First-principles data

- hexagonal SrGa5 (P6/mmm): DFT (r2SCAN) spread of the superconducting gap over the Fermi surface in r2SCAN 19 %, coherence length without defects in r2SCAN 55 nm, London penetration depth without defects in r2SCAN 43 nm, product of λ and the phonons' mean square energy in r2SCAN 151 meV², logarithmic mean energy of the phonons that couple in r2SCAN 8.1 meV
- rhombohedral Sc3Ti5N8 (R-3m): DFT (r2SCAN) spread of the superconducting gap over the Fermi surface in r2SCAN 61 %, coherence length without defects in r2SCAN 134 nm, London penetration depth without defects in r2SCAN 47 nm, product of λ and the phonons' mean square energy in r2SCAN 1037 meV², logarithmic mean energy of the phonons that couple in r2SCAN 34.1 meV
- rhombohedral InSb2Te4 (R-3m): DFT (r2SCAN) spread of the superconducting gap over the Fermi surface in r2SCAN 18 %, coherence length without defects in r2SCAN 37 nm, London penetration depth without defects in r2SCAN 118 nm, product of λ and the phonons' mean square energy in r2SCAN 67 meV², logarithmic mean energy of the phonons that couple in r2SCAN 5.9 meV, thermodynamic critical field at 0 K 55 mT
- Zr6N2H (Pnnm): DFT (r2SCAN) spread of the superconducting gap over the Fermi surface in r2SCAN 45 %, coherence length without defects in r2SCAN 107 nm, London penetration depth without defects in r2SCAN 107 nm, product of λ and the phonons' mean square energy in r2SCAN 466 meV², logarithmic mean energy of the phonons that couple in r2SCAN 21.1 meV, thermodynamic critical field at 0 K 22 mT
- tetragonal HfZr5Zn4 (P4/mmm): DFT (r2SCAN) spread of the superconducting gap over the Fermi surface in r2SCAN 151 %, coherence length without defects in r2SCAN 117 nm, London penetration depth without defects in r2SCAN 90 nm, product of λ and the phonons' mean square energy in r2SCAN 108 meV², logarithmic mean energy of the phonons that couple 10.4 meV
- ZrTa5C6 (C2/m): DFT (r2SCAN) spread of the superconducting gap over the Fermi surface in r2SCAN 22 %, coherence length without defects in r2SCAN 73 nm, London penetration depth without defects in r2SCAN 39 nm, product of λ and the phonons' mean square energy in r2SCAN 1233 meV², logarithmic mean energy of the phonons that couple in r2SCAN 22.0 meV
- monoclinic Nb3MoS8 (Pm): DFT (r2SCAN) spread of the superconducting gap over the Fermi surface in r2SCAN 138 %, coherence length without defects in r2SCAN 7 nm, London penetration depth without defects in r2SCAN 153 nm, product of λ and the phonons' mean square energy in r2SCAN 514 meV², logarithmic mean energy of the phonons that couple in r2SCAN 13.2 meV
- monoclinic Zr8C4O3 (C2/m): DFT (r2SCAN) spread of the superconducting gap over the Fermi surface in r2SCAN 37 %, coherence length without defects in r2SCAN 105 nm, London penetration depth without defects in r2SCAN 74 nm, product of λ and the phonons' mean square energy in r2SCAN 842 meV², logarithmic mean energy of the phonons that couple 30.7 meV